crystal; case; theory; remark; result
(O₂)_S defect in isolated 1L 1T-PtS₂; -; rev-vdW-DF2; not checked against measurements; neutral formation energy from O₂ gas and α-S -0.99 eV
Ru(EtCp)2 adsorbed on fluorinated α-Al2O3(0001), with 15.3 bridging F per nm²; coverage 0.73 per nm², intact; RPBE-D3//r²SCAN+rVV10; not checked against measurements; adsorption energy, negative when adsorption is favourable -0.65 eV
the reaction cyclo[CH2CH2CH2CHCHCH]* → chd* + H* on Si-terminated tetragonal WSi2(112); chd: 1,3-cyclohexadiene; rev-vdW-DF2; "this method missed its lab check; the barrier may be too low, as DFT didn't follow the whole path"; E_TS − E_IS, with the adsorbed reactant as initial state 0.80 eV
cluster of 4 Ti atoms on the bare GaN(10-10) surface; unreacted with the surface; HSE06+D3(BJ)//r²SCAN+rVV10; "the same calculation in r2SCAN+rVV10 missed its lab check; a much lower form may have been missed; rests on an intact structure that is metastable against reacting with the surface; the flat form isn't level"; energy of the heaped or upright form less the flat-lying form 2.93 eV
methyl-functionalized amorphous SiO₂ (model of SiOCH) with 2.8 Si-CH₃/nm² and 1.4 OH/nm²; reaction benzotriazole → C6H4N3* + H* (by N-H scission, opening one of the surface's Si-O bonds), 1.45 nm² cell; rev-vdW-DF2//r²SCAN+rVV10; "r2SCAN+rVV10 missed its lab check on barriers; one patch of a glass that a learned potential made; the slab may have a lower form"; "transition-state energy relative to the adsorbed state 1.95 eV; transition-state energy referenced to the reactants at infinite separation 1.05 eV"
formation of Mo(NH₂)* and Br* from Mo(NH₂)Br* on the Mo/N-terminated β-Mo₂N(001) slab; -; harmonic transition-state theory on r²SCAN+rVV10//rev-vdW-DF2; the same calculation in rev-vdW-DF2 missed its lab check on barriers; base-10 logarithm of the per-site reverse rate constant in s⁻¹ at 300 °C and unit coverages 11.7
homoepitaxial Cu adatom on fcc Cu(210); ideal cut; RPBE + transition-state theory with r²SCAN vibrations; "the same calculation in r2SCAN missed its lab check; this ideal face wouldn't be stable in equilibrium"; log10 D of the defect itself, not weighted by its concentration, in cm²/s at 300 °C across [001] -7.7
β-trisilicon tetranitride; N vacancy adjacent to a Si-on-N antisite, on the N site with 3 Si neighbours at a mean 1.73 Å and the N site with 3 Si neighbours at a mean 1.74 Å, net spin 1 μB at charge +3 and 0 μB at charge +2; DFT-r2SCAN; "the pair isn't bound at some charges; one charge would lose its carrier to a band"; "mass-weighted lattice relaxation ΔQ between the +3 and +2 charge states 1.15 amu^½ Å; max. atomic displacement, +3/+2 0.12 Å"
Hf(MeCp)2Me(OMe) adsorbed on bare Mo(110); coverage 0.65 per nm², intact; rev-vdW-DF2; "partly dissociated, with a bond stretched by over 18%; at best metastable, as a reacted form is lower in r2SCAN+rVV10"; shortest interfacial Hf-Mo bond, adsorbate Hf to substrate Mo 3.02 Å
amorphous 5:1:3 indium-gallium-zinc oxide; "O atom (bonded to 1 In, 1 Ga and 2 Zn; 3.12 Å from the defect) at interstitial H (charge +1; as a hydroxyl; nearest metals Zn at 2.4 Å, In at 2.5 Å, In at 2.8 Å, In at 3.0 Å and In at 3.1 Å)"; DFT-r2SCAN; "such values missed their lab check; a learned potential made the glass"; "¹⁷O quadrupolar coupling constant C_Q -1.70 MHz; quadrupolar asymmetry parameter η_Q 0.23"
amorphous InGaZnO₄ with a low mass density of 5.24 g cm⁻³; "Zn atom (bonded to 4 O; 3.25 Å from the defect) at an O vacancy (charge 0; the missing O was bonded to 1 In, 1 Ga and 1 Zn; nearest metals Ga at 1.5 Å, Zn at 1.7 Å, In at 2.3 Å, Zn at 3.0 Å and Zn at 3.2 Å)"; DFT-r2SCAN; "not checked against measurements; a learned potential made the glass; the structure isn't a minimum in HSE06; with the core hole its sign may differ"; "initial-state Zn 1s core-level shift (CLS) from the mean Zn binding energy in the defect-free film -0.15 eV; initial-state zinc 1s core-electron binding energy minus that of the same atom without the defect 0.00 eV"
zinc(II) oxide; substitutional N impurity at the O site, charge 0, Cs but nearly C3v symmetry; HSE06 at r²SCAN's lattice; -; average N–Zn bond length over 4 bonds to the defect N 1.978 Å
CF₃COOH adsorbed on the clean, buckled-dimer Si(100)-p(2×2) surface; coverage 0.85 per nm², intact; RPBE-D3//r²SCAN+rVV10; "the same calculation in r2SCAN+rVV10 missed its lab check; at best metastable, as a reacted form is lower in r2SCAN+rVV10"; adsorption energy, negative when adsorption is favourable -1.35 eV
the aqueous half-reaction [Ce(NH3)(H2O)8]⁴⁺ + e⁻ ⇌ [Ce(NH3)(H2O)8]³⁺; -; LC-ωPBE-D3(BJ)/SMD//B3LYP-D4 with no outer waters and a literature proton hydration energy; "the same calculation in ωB97M-V/SMD missed its lab check; the method's mean absolute error on like measurements is 0.44 V"; E° vs SHE 3.07 V
rhombohedral barium titanium oxide; substitutional C impurity at the Ti site; r²SCAN with HSE06 band edges; a further charge may be stable; minimum stable charge q_min 0.00 e
amorphous 1:1:2 indium-gallium-zinc oxide; "Ga atom (neighbours O at 1.79, 1.81 and 1.82 Å; nearest metal In at 2.85 Å; 1.85 Å from the defect) with the most spin in its sphere at an O vacancy (charge +1; the missing O was bonded to 1 In and 2 Ga; nearest metals Ga at 1.8 Å, In at 2.3 Å, Ga at 3.0 Å, Zn at 3.1 Å and Ga at 3.4 Å)"; LAK on r²SCAN geometries; "not checked against measurements; a learned potential made the glass; it may ionize in a larger cell; the isotropic part lacks core polarization; this form is never the stable one in HSE06"; "⁶⁹Ga Fermi-contact hyperfine constant 1116 MHz; principal hyperfine parameter A_ii(⁶⁹Ga), smallest by absolute value 1063 MHz; ⁶⁹Ga hyperfine principal value (intermediate in magnitude) 1065 MHz; gallium-69 principal hyperfine parameter A of largest magnitude 1221 MHz"